DFT results

Calculations on Ca2SnO4 (Pbam) (on the lattice of Ca2PbO4) with SCAN (remark: doubtful) yield a hole mass (harmonic mean over directions) of 2.062 m_e.
With PBEsol, we obtain for O8Ti3Zr (Cm) (remark: doubtful) a hole mass (harmonic mean over directions) of 4.445 m_e.
With PBEsol, we obtain for Al4As6GaIn (C222) (+2.4% biaxial strain in the (001) plane) a hole mass (harmonic mean over directions) of 0.148 m_e, an energy relative to the unstrained cell of 8.021 meV/atom and a mean in-plane stress, positive in tension of 2.240 GPa.
With PBE, we obtain for Y3Sc3InN7 (R3m) (+1.5% uniaxial strain along [0001]) (remark: doubtful) a hole mass (harmonic mean over directions) of 0.426 m_e.
With PBE, we obtain for KLaO6Sn2 (P4/mmm) (remark: doubtful) a hole mass (harmonic mean over directions) of 2.098 m_e.
Calculations on fluorite F2Mg (Fm-3m) (-3% uniaxial strain along [110]) with PBEsol (remark: doubtful) yield a hole mass (harmonic mean over directions) of 1.957 m_e.
Calculations on Ca2F6Mg2O (Pmmn) (+1% biaxial strain in the (001) plane) with PBEsol (remark: doubtful) yield a hole mass (harmonic mean over directions) of 8.359 m_e.
With PBEsol, we obtain for N8Si3Zr3 (R3) (+2.4% biaxial strain in the (0001) plane, other dimensions held) a hole mass (harmonic mean over directions) of 2.315 m_e, an energy relative to the unstrained cell of 12.65 meV/atom and a mean in-plane stress, positive in tension of 7.315 GPa.
Calculations on a 2D slab of MoSSe (+1% biaxial strain in its plane) with GFN1-xTB (tight binding) yield a hole mass (harmonic mean over directions) of 1.336 m_e, an energy relative to the unstrained cell of 1.968 meV/atom and a mean in-plane stress, positive in tension of 0.970 N/m.
With PBEsol, we obtain for O4SiTi (P2) (-1.5% biaxial strain in the (001) plane) (remark: doubtful) a hole mass (harmonic mean over directions) of 2.335 m_e.
Calculations on SnSi2C3 (P3m1) with PBE yield a hole mass (harmonic mean over directions) of 0.458 m_e, a shear modulus (Hill average) of 121.8 GPa, a Young's modulus (Hill average) of 290.4 GPa, an elastic constant C11 of 346.4 GPa and an elastic constant C12 of 67.49 GPa.
With PBE, we obtain for TlAg3Se2 (C2/m) (-2.4% biaxial strain in the (001) plane, other dimensions held) (remark: doubtful) a hole mass (harmonic mean over directions) of 0.287 m_e.
Calculations on O9Pb3Ti2Zr (P4/mmm) with r2SCAN yield a hole mass (harmonic mean over directions) of 0.460 m_e.
Calculations on Mg3CdZn4Se8 (Pm) with PBE yield a hole mass (harmonic mean over directions) of 0.363 m_e.
Calculations on Se5Te (C2) with r2SCAN+D3(BJ) yield a hole mass (harmonic mean over directions) of 0.201 m_e.
Calculations on Be2ClGaN2 (P-6m2) with PBE (remark: doubtful) yield a hole mass (harmonic mean over directions) of 0.774 m_e.